DFT results

| Crystal | Space group | Theory | Remark | ω_max(Γ) [cm⁻¹] |
|---|---|---|---|---|
| Bi2 Mg1 O6 | C2/m, No. 12 | PBEsol | without LO-TO splitting | 672 |